First-principles data

Mg3VN3 (space group Cmcm) by PET-OMAD-S (machine-learned potential) => bulk modulus B 115 GPa
ordered Hf0.75Zr0.25N (space group Pm-3m) by PBE => DOS within ~0.2 eV of E_F 0.320 states/eV per atom
Ruddlesden-Popper Sr2ZrO4 (space group I4/mmm) by WC (remark: doubtful: it includes the strain energy of another functional's geometry) => E_form -3.41 eV atom⁻¹
orthorhombic GeS, +1% biaxial strain in the (100) plane by LDA => strain energy E_s 1.403 meV atom⁻¹, average in-plane stress (tensile positive) 1.175 GPa
wurtzite BP (space group P63mc), +0.5% biaxial strain in the (0001) plane by PET-OMat-S (machine-learned potential) => lowest zone-center optical phonon frequency (negative if imaginary) 217.4 cm-1
ordered PbZr0.5Ti0.5O3 (space group Amm2), +0.75% biaxial strain in the (001) plane by PBEsol (remark: doubtful) => electron effective mass m* 0.46 m_e
Rb2ZnSeSO6 (space group R-3m) by PBE => E_form -1.33 eV atom⁻¹
Ba2FeTaO6 (space group P4/mmm) by SCAN (remark: not the ground state) => DOS within ~0.2 eV of E_F 0.148 states/eV per atom, near-E_F spin polarization -69.59 %, largest local spin magnetic moment μ_spin 3.955 μB
rock-salt ZrC (space group Fm-3m) by PBE => C44 152.5 GPa, Poisson's ratio ν_H in the Hill approximation 0.207, v_L (polycrystal) 8.190 km/s, transverse acoustic velocity v_T in polycrystalline form 4.978 km/s, elastic-constant Debye temperature T_D 694.8 K; vs experiment: C44 159.3 GPa (cubic, single crystal, 298 K), Poisson's ratio 0.196 (cubic, polycrystal, 293 K), longitudinal speed of sound 8.24 km/s (298 K), Debye temperature 690 K (NaCl type, from elastic constants)
C14 TaCr2, +2.4% biaxial strain in the (11-20) plane by PBE => a-axis length 4.951 Å, lattice constant c 8.237 Å, mass density 11.09 g/cm3, mean nearest-neighbour distance 2.547 Å, minimum first-shell coordination distance d_min of Ta 2.829 Å, maximum distance from Ta to its first-shell neighbors 3.120 Å; vs experiment: unstrained TaCr2 (C14, P63/mmc): density 11.2 g/cm³; unstrained TaCr2 (MgZn2 type (C14), P63/mmc): a = 4.932, c = 8.082 Å
ordered NiSi0.75Ge0.25 (space group Pm), -3.6% biaxial strain in the (010) plane, other dimensions held by PBE => calculated VBM–CBM gap 0.00 eV
Ru3Pt (space group Imm2) by MACE-MPA-0 (machine-learned potential) => atomic volume 14.2 A^3/atom
PbSe, free-standing 2D crystal, on the lattice of SnSe by PBEsol (remark: without LO-TO splitting) => highest-frequency Γ mode without LO–TO splitting 162 cm-1
ordered Si2.5Ge0.5N4 (space group Cc), -0.8% uniaxial strain along [100] by PBEsol => electron effective mass m* 0.51 m_e
MgGeO3 (space group R-3), on the lattice of MgSnO3 by PBE => bulk modulus B 75 GPa; vs experiment: unstrained MgGeO3 (ilmenite, R-3): bulk modulus 195 GPa (powder, isothermal, diamond anvil cell XRD)
Bi2S3, free-standing 2D crystal by PBEsol => mean nearest-neighbour distance 2.765 Å, thickness t measured between outermost atomic centres 6.594 Å, a-axis length 3.987 Å, average distance from the S site to its first coordination shell 2.836 Å
NaLaMn2O6 (space group P4/mmm), no spin by PBEsol => DOS within ~0.2 eV of E_F 0.767 states/eV per atom, total energy relative to the ferromagnetically initialized calculation 532.1 meV per Mn atom
Ta2Mo3Co3 (space group Amm2), at 5 GPa by PBE => DOS within ~0.2 eV of E_F 1.238 states/eV per atom
C15 ZrMo2 by vdW-DF-cx => DOS within ~0.2 eV of E_F 0.549 states/eV per atom
Bi2ScAlO6 (space group P4/mmm) by PBEsol (remark: doubtful) => direction-averaged hole mass m_h (harmonic mean) 1.429 m_e
Cs4HgNi3F12 (space group R-3m) by r²SCAN (remark: doubtful) => electron effective mass m* 0.73 m_e
NaCrO2 (space group C2/m) by PW91 => electron effective mass m* 1.52 m_e
IrAl (space group Pm-3m), on the lattice of CoAl by PBE => DOS within ~0.2 eV of E_F 0.174 states/eV per atom, ⟨v_F⟩ 5.755 10⁵ m/s, direction-averaged ω_p 4.446 eV, direction-averaged ρλ 23.36 10⁻¹⁶ Ω m²
GaBAsP (space group R3m), +1.5% uniaxial strain along [1-100], other dimensions held by LDA => calculated VBM–CBM gap 0.59 eV
HfSiC2 (space group P6_3mc) by PET-MAD-S 1.6 (machine-learned potential) => lowest zone-center optical phonon frequency (negative if imaginary) 52.09 cm-1
ScHfFe4 (space group F-43m) by WC => net spin moment 0.93 μB/atom
NaBiCl4, sheet by LDA => valence band maximum below the vacuum level 7.72 eV
ordered ZnS0.25Se0.5Te0.25 (space group P3m1) by PBE (remark: doubtful: the gap is so narrow that the bands may be inverted) => direction-averaged hole mass m_h (harmonic mean) 0.248 m_e
NdNiO3 (space group Pm-3m), at 3 GPa by PBEsol => DOS within ~0.2 eV of E_F 1.705 states/eV per atom, near-E_F spin polarization 89.12 %, largest local spin magnetic moment μ_spin 2.816 μB; vs experiment: NdNiO3 (perovskite, Pnma) at ambient pressure: ordered moment 2 μB (for Nd, 0.2 K, large-moment Nd site)
ordered In0.5Ga0.5P0.75Sb0.25 (space group Cmm2) by PET-OMAD-S (machine-learned potential) => lowest zone-center optical phonon frequency (negative if imaginary) 52.34 cm-1
Si (space group I-43m), +1.2% uniaxial strain along [001] by PBE (remark: without LO-TO splitting) => highest-frequency Γ mode without LO–TO splitting 508 cm-1; vs experiment: unstrained Si (diamond, Fd-3m): highest zone-centre phonon 521 cm⁻¹ (Raman scattering)
NiSb2F12 (space group P-1) by HSE06 => calculated VBM–CBM gap 5.70 eV